DFT results

The point defect Brᵢ in IrAl in Pm-3m (under 1 bar of Br2, if no compound forms) was studied in r2SCAN+rVV10 on rescaled r2SCAN geometries (remark: not checked against measurements; the real crystal is probably full of vacancies, unlike this ideal one; the small cell strains the interstitial, raising its energy), where its log10 of the solubility in Br atoms per host atom (100 °C) equals -153.4, its log10 of the solubility in Br atoms per host atom (400 °C) equals -86.9 and its log10 of the solubility in Br atoms per host atom (800 °C) equals -56.0.